loss of one H atom from adsorbed CNH2 to the Al/Ni-terminated NiAl(110) surface, leaving CNH* and H*; RPBE//rev-vdW-DF2 (remark: not checked against measurements); reaction energy for separately adsorbed reactants and products 0.19 eV
amorphous InGaZnO4 surface with OH at an areal density of 6.9 nm⁻², F atom (in C5HF6O2; bonded to C; one of 6 alike) of reacted hexafluoroacetylacetone (enol) (split into C5HF6O2 (on Ga) and H (on O)), surface coverage 0.86 nm⁻²; HSE06 ΔSCF on r2SCAN+rVV10 geometries (remark: not checked against measurements; one small patch, and a learned potential made the glass; the surface is metastable, as it has a lower form; other products may be lower); F 1s binding energy shift relative to F bonded to C in gas-phase hexafluoroacetylacetone (1.35 Å from its heavy neighbor) -0.91 eV
a single Ru adatom on Ru(0001) with In in a quarter of its top layer; RPBE (remark: not checked against measurements; the added element's arrangement is assumed); E_d (hopping, easiest direction) 1.291 eV
pristine MgO(100), etch step Br2(g) → Br (on 1 Mg) + Br (on 1 O) (Br2 breaking its Br-Br bond), lateral cell size: 1.41 nm²; HSE06-D3(BJ)//r2SCAN+rVV10 (remark: not checked against measurements); binding energy of the reactant to the surface (negative if bound) -0.91 eV
clean Ag(111) single-crystal surface, ordered monolayer of the thiol C4H10S (R-SH → RS* + ½ H2, R = butyl), 5.56 × 10¹⁴ molecules/cm², 2 per cell; rev-vdW-DF2 (remark: without the metal adatoms that real thiolates bind); number of gauche dihedrals in the tail chains 0 per cell; mean number of surface anchoring bonds 3 per molecule; average distance from the adsorbate's S to the surface Ag atoms it is bonded to 2.64 Å
P-doped Si3Ge (P-4m2, 0.694% of Si sites substituted, 2.5×10²⁰ cm⁻³), ordered alloy, periodic array of neutral dopants, site beside 4 Si, at the undoped r2SCAN lattice, site symmetry -42m, no spin-orbit coupling; DFT (r2SCAN) (remark: the same calculation in HSE06 missed its lab check; another form is close in energy, and other methods may prefer it; the sampled k-points may miss some valleys); optical effective mass of the undoped host with the same number of electrons added in a jellium background 0.436 mₑ; bare free-carrier plasmon energy of the impurity-free host with the same number of added electrons in jellium 0.892 eV
substrate-free Hf0.5Zr0.5O2 film 8 cation layers thick, cut parallel to the (100) plane of the tetragonal P42/nmc crystal, 3.6 × 3.6 × 5.2 Å cell setting, Hf/Zr ordered in alternate layers, 3 O removed per 37 Å² of each surface and 2 F added per atom removed; r2SCAN+rVV10 (remark: not checked against measurements; it may have no barrier to the lower form; only metastable); average cation Bader charge in cation layer 1 (counted from the surface with the higher vacuum level) 2.75 e; average cation Bader charge in cation layer 2 (counted from the surface with the higher vacuum level) 2.70 e; average cation Bader charge in cation layer 3 (counted from the surface with the higher vacuum level) 2.68 e; average cation Bader charge in cation layer 4 (counted from the surface with the higher vacuum level) 2.68 e; average cation Bader charge in cation layer 5 (counted from the surface with the higher vacuum level) 2.69 e; average cation Bader charge in cation layer 6 (counted from the surface with the higher vacuum level) 2.68 e
H-terminated Si(111) (one H per surface Si) after addition of 2.6 HF per nm², recoil ejection of H from the surface, H bonded to 1 surface Si atom and 1.44 Å lower than the highest atom, initial velocity along the outward normal, 1.15 nm² supercell, T = 0 K; r2SCAN molecular dynamics (remark: this method missed its lab check on differences between elements' cohesive energies; from the kinematics of one elastic head-on hit from behind, so not a sputtering threshold); incident He ion energy E_i at which T_max reaches the recoil threshold 5.88 eV; incident Ne ion energy E_i at which T_max reaches the recoil threshold 20.9 eV; incident Ar ion energy E_i at which T_max reaches the recoil threshold 39.4 eV; incident Kr ion energy E_i at which T_max reaches the recoil threshold 80.4 eV; incident Xe ion energy E_i at which T_max reaches the recoil threshold 125 eV; threshold incident electron energy E_th for knock-on ejection 1.73 keV
Pca21-phase HfO2 with silicon on 3.12% of its cation sites and charge-uncompensated vacancies on 1.56% of its O sites, zero external stress, random alloy modelled by one Hf31SiO63 SQS; r2SCAN+rVV10; density 10.391 g/cm³; effective polar phonon frequency 310 1/cm
amorphous In-Zn-O with In:Zn = 2:1, H atom (of a hydroxyl; nearest O at 0.984 and 1.92 Å; its O has In at 2.16 Å (which has 6 O), In at 2.30 Å (6 O)) at interstitial H (charge -1; as a hydroxyl; nearest metals Zn at 2.2 Å, In at 2.6 Å, Zn at 2.9 Å, In at 3.1 Å and In at 3.1 Å); LAK on r2SCAN geometries (remark: such values missed their lab check, which had only other elements; a learned potential made the glass; the structure isn't a minimum in HSE06; it may ionize in a larger cell; metals trap two of the electrons, and in HSE06 such forms are almost never as stable as charge +1; includes a lasting rearrangement of the glass); ²H C_Q 0.236 MHz; quadrupolar asymmetry parameter η_Q 0.07
gaseous TeMeCl, name: chloro(methyl)tellurium; binary-encounter-Bethe (BEB) theory on Hartree-Fock orbitals with an ωB97M-V threshold (remark: not checked against measurements); electron-impact total ionization cross section (TICS) at 10 eV 0.509 Å²; electron-impact total ionization cross section (TICS) at 12 eV 1.19 Å²; electron-impact total ionization cross section (TICS) at 15 eV 2.71 Å²; electron-impact total ionization cross section (TICS) at 20 eV 5.37 Å²; electron-impact total ionization cross section (TICS) at 30 eV 8.74 Å²; electron-impact total ionization cross section (TICS) at 50 eV 11.0 Å²
conversion of H2O and SiCl(OH)(OSiH3)2 to HCl and Si(OH)2(OSiH3)2 in an aqueous medium, in pure water, 1 M undissociated molecules, continuum solvation only; r2SCAN-D4/SMD//B3LYP-D4 (remark: checked against only a few measurements); ΔG of reaction (25 °C) -13.4 kJ mol⁻¹
ZrSi (Cmcm), antisite disorder, long-range order parameter 0.75, where 1 is ordered and 0 random; r2SCAN on PBEsol geometries (remark: the lattice partly rebuilt itself on relaxing; a cell changed shape, which a film might not allow); estimated relative weight of Zr states in the Fermi-level PDOS 88 %; estimated relative weight of Si states in the Fermi-level PDOS 12 %
Li–Li pair (neutral atoms, isolated), zero of energy at infinitely separated atoms, lowest electronic state obtained; scalar-relativistic ωB97M-V (remark: not checked against measurements); interaction energy ΔE_int at 0.25 Å 202.2 eV; interaction energy ΔE_int at 0.3 Å 146.8 eV; interaction energy ΔE_int at 0.35 Å 109.0 eV; interaction energy ΔE_int at 0.4 Å 81.99 eV; interaction energy ΔE_int at 0.45 Å 62.27 eV; interaction energy ΔE_int at 0.5 Å 47.72 eV
HfO2 + 6.25 at.% Ba (cation basis), orthorhombic Pbca, antipolar, with 3.12% of O sites empty to balance the dopant charge, zero external stress, random alloy modelled by one Hf30Ba2O62 SQS; DFT (PBEsol) (remark: not checked against measurements); shortest edge length of the pseudo-cubic unit cell 4.990 Å; intermediate-length cell edge in the pseudocubic setting 5.108 Å; longest pseudocubic axis 5.263 Å
Ti2AlC (P63/mmc), Co migration by the vacancy mechanism, on Al's site, paired with a vacancy of Al; RPBE on r2SCAN geometries (remark: the same calculation in r2SCAN missed its lab check; a lower path may be missing; diffusion in real samples may be far faster); activation energy of diffusion with equilibrium vacancies, referenced to bulk Al 3.37 eV